Simulation summary

Within r2SCAN on HSE06 geometries, aluminum-site iridium (IrAl) in aluminum nitride (AlN) (charge -2, spin 1, about C3v symmetry, nucleus: Al with 4 N at 1.83 to 1.93 Å, 3.09 Å from the atom with the most spin, mean of 6 alike) is found to have a quadrupole coupling eQVzz/h of ²⁷Al of -6.79 MHz and a net spin on the atom (in its Voronoi cell) of 0.014 electrons.

Within PBEsol on HSE06 geometries, F on O's site next to Hf on Al's site in alpha-Al2O3 (R-3c) (charge +1, spin 1/2, about C1 symmetry, nucleus: Al with 5 O at 1.77 to 2.03 Å, 2.8 Å from the atom with the most spin) (remark: the sign means little, as η is near 1) is found to have a quadrupole coupling eQVzz/h of ²⁷Al of 5.82 MHz.